BaPbRu$_{2}$O$_{6}$ [Imm2] by MACE-MPA-0 (machine-learned potential) → lowest Γ-point phonon frequency excluding acoustic modes (imaginary reported as negative) 17.48 cm-1